Calculated properties

r²SCAN predicts that TaMn₇Ni₈As₈ (space group Pm) (remark: the magnetic order is undecided) has a total magnetic moment per atom of 0.47 μB/atom.